compound, symmetry, case, method, result
Mg-Zr-Ir compound MgZr2Ir3, No. 123, "(1 1 0) slab, t_film = 9.3 Å", DFT-LDA, work function 4.2 eV
Ni3Pt4In, Pmmm, -, GGA-PBEsol, density of states within about 0.4 eV of the Fermi level 1.204 states/eV per atom; spin polarisation near the Fermi level -36.34 %; largest spin moment on one atom 0.686 μB
Ti-Al compound Ti3Al2, No. 12, -, r²SCAN, density of states within about 0.4 eV of the Fermi level 0.639 states/eV per atom; spin polarisation near the Fermi level -9.15 %; largest spin moment on one atom 0.594 μB
Rh-Pt-Bi compound RhPt2Bi4, No. 12, "neutral Rh-on-Bi antisite (5-fold site), simulation box of 28 atoms", GGA-PBEsol, density of states within about 0.4 eV of the Fermi level 0.610 states/eV per atom